DFT results

[r²SCAN] amorphous InGaZnO4 (cooled at 3 K/ps), Zn atom (bonded to 4 O; 3.22 Å from the defect) at an O vacancy (charge 0; the missing O was bonded to 2 In and 1 Ga; nearest metals Ga at 1.5 Å, In at 1.8 Å, In at 2.4 Å, Zn at 3.2 Å and Zn at 3.2 Å) (remark: not checked against measurements; a learned potential made the glass; with the core hole its sign may differ): ΔEB(Zn 1s, initial state) with respect to the pristine-film Zn average = 0.27 eV, defect-induced initial-state shift in the Zn 1s binding energy of the same atom = 0.02 eV